Computed values

crystal	space group	functional	result
Cr2ZrO8	P-3m1	r2SCAN+rVV10	conduction-band effective mass 1.40 m₀
LaSr₃As₃	P2₁3	r2SCAN+rVV10	VB1–VB2 splitting 0.00 eV
BaNiIrGa	R3m	r2SCAN meta-GGA	worst-axis ρ0λ 108 ×10⁻¹⁶ Ω m²
SnRbP₂S₇	C2	r2SCAN+rVV10 shifted to the HSE06 gap	principal refractive index at 589 nm (axis nearly normal to the ab plane) 2.56; refractive index along the b axis at 589 nm 2.83; 589 nm refractive index along an indicatrix axis inclined at 7° to a 2.94
In₂CdPbCl₆	P4mm	r2SCAN+rVV10	electron DOS effective mass 0.66 m₀; conduction band effective density of states Nc at 300 K 1.4e+19 cm⁻³; energy difference between the first and second conduction bands 0.35 eV; hole effective mass mh* 0.75 m₀; density of states effective mass of holes 0.94 m₀; effective density of states in the valence band at 300 K 2.3e+19 cm⁻³
Bi₂Ba₅OTe	P4/mmm	r2SCAN+rVV10	Pugh ratio (K/G) 1.74; longitudinal elastic wave velocity (vl) 3.21 km s⁻¹; transverse wave speed cT 1.83 km s⁻¹; vm 2.04 km s⁻¹; characteristic Debye temperature Θ 179 K; κ_min 0.33 W/(m K)
AgCO₃	C2/c	r2SCAN meta-GGA	hole effective mass at 12° from the normal to the bc plane 0.66 m₀; m*h,b 3.3 m₀; hole effective mass mh* at 12° from [001] 9.8 m₀
PuNaKCl₆	P3̄1c	r2SCAN+U	centroid of the occupied Cl 3p PDOS (E_VBM = 0) -1.26 eV
RbAuI2Br2	P21/c	r2SCAN+rVV10	calculated VBM–CBM gap 1.11 eV
Ba4MgAg	P4/mmm	r2SCAN meta-GGA	nearest-neighbour Ba–Ag distance 3.56 Å; nearest-neighbour Ba–Mg distance 3.74 Å
perovskite AlTi₃C	-	r2SCAN meta-GGA	electric field gradient Vzz at Ti -12.0 ×10²¹ V/m²; asymmetry parameter of the electric field gradient at Ti 0.00; absolute value of the nuclear quadrupole coupling constant of titanium 71.8 MHz; highest nuclear quadrupole resonance frequency of titanium 15.4 MHz; electric field gradient Vzz at Al 0.00 ×10²¹ V/m²; electric field gradient Vzz at C 0.00 ×10²¹ V/m²
VSr₃N₃	P6₃/m	r2SCAN meta-GGA	conduction-band effective mass parallel to the ab plane 3.2 m₀; electron m* (∥ c) 1.6 m₀
TlPdEr	P6̄2m	r2SCAN meta-GGA	N_5d(EF) of Er in states/(eV·Er atom) 0.98; N_4d(EF) of Pd in states/(eV·Pd atom) 0.18; N_6s(EF) of Tl in states/(eV·Tl atom) 0.032; N_6p(EF) of Tl in states/(eV·Tl atom) 0.77
C₁₄H₂₈N₂O₁₂Zn	P1̄	r2SCAN+rVV10	electron DOS effective mass 9.7 m₀; conduction band effective density of states Nc at 300 K 7.6e+20 cm⁻³; energy difference between the first and second conduction bands 1.15 eV; hole effective mass mh* 5.7 m₀; density of states effective mass of holes 8.6 m₀; effective density of states in the valence band at 300 K 6.3e+20 cm⁻³
Ag2GeO3	Cmc21	r2SCAN meta-GGA	Pugh ratio (K/G) 3.48; longitudinal elastic wave velocity (vl) 4.06 km s⁻¹; transverse wave speed cT 1.85 km s⁻¹; vm 2.09 km s⁻¹; characteristic Debye temperature Θ 256 K; κ_min 0.73 W/(m K)
IrAc₂K₂O₇	R3̄c	HSE06 hybrid DFT	calculated VBM–CBM gap 1.94 eV